Calculated properties

CCSD(T)//ωB97X-D3(BJ) gives the gas-phase ion-pair formation e⁻ + MoBr → Mo⁺ + Br⁻ + e⁻ (remark: not checked against measurements) a minimum energy thermochemically required for the reaction at 0 K of 6.98 eV.
LAK predicts that La7Pt3 in P6_3mc (at the r2SCAN equilibrium geometry) has a resistivity–mean free path product for transport along a, constant-λ approximation of 37.5 ×10⁻¹⁶ Ω m², a ρ₀λ product along c (constant mean free path approximation) of 26.9 ×10⁻¹⁶ Ω m² and a ρ·λ (constant-MFP model, with ρ taken as 3/Tr σ) of 33.1 ×10⁻¹⁶ Ω m².
LDA predicts that t-phase ZrO2 (P42/nmc) with 6.25% Sc (cation-site basis) and 1.56% compensating O vacancies (O-site basis) (in-plane cell vectors of the polar phase's (001) plane scaled by +1% biaxial strain, own orientation of lowest energy, one special quasi-random Zr30Sc2O63 cell) (remark: not checked against measurements) has a calculated E_gap (counting any defect levels) of 3.87 eV.
r2SCAN gives one Cl atom replacing one O atom in amorphous In-Ga-Zn oxide (In:Ga:Zn atomic ratio 2:3:1) (charge -1, as a chloride ion, with two electrons trapped near it, with Cl bonded to Zn at 2.33 Å, In at 2.54 Å, In at 2.70 Å, In at 2.91 Å) (remark: a learned potential made the glass; the ion has left its site, so it's more like an interstitial near a neutral vacancy) a harmonic frequency of the defect's highest localized mode with the host clamped of 263 cm^-1 and a Bader effective charge of that Cl of -0.66 e.
RPBE//rev-vdW-DF2 predicts that the reaction Ru(tmm)* + O* → Ru* + CH2C(CH2)CH2O* on Ru(0001) (tmm: trimethylenemethane) (remark: this method puts whole depositions too far uphill) has an energy of reaction with all species adsorbed separately of 0.86 eV.
LDA on r2SCAN+rVV10 geometries predicts that tantalum substituted for lithium at the 180° domain wall on the (11-20) plane of LiNbO3 (space group R3c) (Y-wall, charge state +4, defect site (0.25, 0.25, 0.25) in rhombohedral coordinates of the non-polar reference structure, 82 Å² wall area per defect) (remark: not checked against measurements; a well on the path isn't counted; uncorrected for its images' field, which can attract the wall) has a domain-wall step barrier through the defect, easier direction of 1.201 eV, an activation energy for the domain wall to step through the defect (harder direction) of 1.211 eV, an overall activation energy for the domain wall to cross the defect, easier direction of 1.248 eV and an overall migration barrier of the domain wall past the defect in the harder direction of 1.311 eV.
PBEsol gives an aluminum atom occupying a carbon lattice site in zinc-blende CSi (q = +3, 2 unpaired spins, Al relaxed into an interstitial-vacancy-like geometry) (remark: its small supercell probably lowers the symmetry; from a small supercell, whose images affect the defect strongly) an Al–C distance for the 3 nearest C atoms among the neighbors of Al and of its initial site of 2.07 Å, an Al–C stretching force constant for the 3 nearest C atoms among the neighbors of Al and of its initial site of 4.7 eV/Å², an Al–Si distance for the 3 nearest Si atoms among the neighbors of Al and of its initial site of 2.28 Å, an Al–Si stretching force constant for the 3 nearest Si atoms among the neighbors of Al and of its initial site of 10.4 eV/Å², an Al–Si distance (4th nearest Si among the neighbors of Al and of its original site) of 3.45 Å and an Al–Si stretching force constant for the 4th nearest Si among the neighbors of Al and of its initial site of 0.2 eV/Å².
optB88-vdW//rev-vdW-DF2 gives Si3H8 on Si-precovered (8.8 nm⁻²), Si-terminated C54-TiSi2(111) (in-plane cell area 1.36 nm²) (remark: the same calculation in rev-vdW-DF2 missed its lab check on clean surfaces) an adsorption energy (negative values indicate binding) of -0.62 eV.
HSE06 gives an adsorbed H adatom on a free-standing single puckered layer of SnSe (remark: not checked against measurements) a zero-charge defect formation energy, H2 gas reservoir of 1.29 eV.
r2SCAN+rVV10 gives tBuNH2 adsorbed on Si(100)-(2×1), with one OH and one H on each dimer, and every OH on the same side of the row (coverage 0.85 per nm², intact) an adsorption-induced deformation energy of the surface of 0.23 eV, an adsorbate deformation energy of 0.01 eV, an interaction term of the adsorption energy, with adsorbate and surface in their deformed geometries of -1.17 eV and a dispersion component of the adsorption energy from the nonlocal correlation functional of -0.26 eV.
HSE06 predicts that one N atom replacing one O atom in amorphous In-Ga-Zn oxide (In:Ga:Zn atomic ratio 3:1:1) (E_F at CBM, vs. ½N2 and ½O2, original O-site coordination: 1 Zn (1.92 Å) + 2 In (2.06, 2.08 Å)) (remark: a learned potential made the glass; not checked against measurements, and a related check on crystals missed; a single hole may be bound too weakly; one site in one model) has a formation energy in charge state 0 of 4.55 eV.
HSE06 gives As on O's site in beta-Ga2O3 in C2/m (charge 0, spin 1/2, on the O site with 3 Ga at a mean 1.91 Å, about Cs symmetry, nucleus: O with 4 Ga at 1.84 to 2.19 Å, 2.94 Å from the atom with the most spin) (remark: this charge is never the stable one) a p-projected spin magnetization within the atom's PAW sphere of 0.021 electrons.